First-principles data

formula; symmetry; case; theory; remark; result
BiFeO3; P4mm; +2.4% uniaxial strain along [110], other dimensions held; PBEsol+DMFT; -; "maximum long-time d-shell magnetic moment in the paramagnetic phase 4.674 μB; largest instantaneous d-shell magnetic moment 4.704 μB"
monoclinic IrTiHf2O8; C2/m; -; r2SCAN meta-GGA; -; calculated band-gap energy 0.00 eV
tetragonal magnesium dicarbide; P42/mnm; -0.8% (001) biaxial strain; PET-OMAD-S (machine-learned potential); -; "strain energy E_s 1.253 meV/atom; mean in-plane stress σ_∥ (positive = tensile) -2.028 GPa"
tetragonal Ag4Cu4Rh; I4/mmm; -; r2SCAN+rVV10; -; density of states within about 0.2 eV of the Fermi energy 0.350 states/eV per atom
B2 MoTa; -; using the MoW cell parameters; GW (G0W0 from PBEsol); -; "density of states within about 0.2 eV of the Fermi energy 0.579 states/eV per atom; average Fermi velocity 8.155 10⁵ m/s"
cubic Cs3PoF; Pm-3m; -; r2SCAN meta-GGA; -; electron effective mass m* 0.22 mₑ
tetragonal In2GaFe5; P4/mmm; pressure: 15 GPa; r2SCAN meta-GGA; -; net spin moment 1.55 μB/atom
rhombohedral ZnMgCu7Ca3; R3m; -; r2SCAN meta-GGA; -; "a-axis lattice constant 5.267 angstrom; lattice constant c 25.23 angstrom; mass per unit volume 5.381 g/cc; mean nearest-neighbour (NN) spacing 2.675 angstrom"
orthorhombic ScSe3; Cmcm; -; r2SCAN+D3(BJ); -; E_form -1.17 eV atom⁻¹
monoclinic NiN4H6O4; C2/m; -; r2SCAN+rVV10; -; V/N 8.9 Å^3/atom
rhombohedral Mn2Na2NiO6; R3; using the NiAg2Mn2O6 cell parameters; HSE06 hybrid DFT; -; calculated band-gap energy 3.27 eV
tetragonal Sn2GaZr5; I4/mcm; -; DFT (PBEsol); -; E_form -0.65 eV atom⁻¹
Sc6AsP4Bi; C2/m; on the lattice of Y6AsP4Bi; HSE06 hybrid DFT; -; density of states within about 0.4 eV of the Fermi energy 0.087 states/eV per atom
CoAu2In2; P-3m1; -; DFT (PBEsol); -; V/N 19.1 Å^3/atom
TaWS3Se; R3m; -; r2SCAN+D3(BJ); doubtful: it includes the strain energy of another functional's geometry; E_form -1.00 eV atom⁻¹
rhombohedral Ca4Se3; R-3m; +1.5% (11-20) biaxial strain; DFT-LDA; -; density of states within about 0.2 eV of the Fermi energy 0.194 states/eV per atom